Simulation summary

According to SevenNet-0 (machine-learned potential), Zn2Au2Pd (space group R-3m, no. 166) (at 1.5 GPa) (remark: without LO-TO splitting) has a highest Γ-point phonon frequency of 149 1/cm.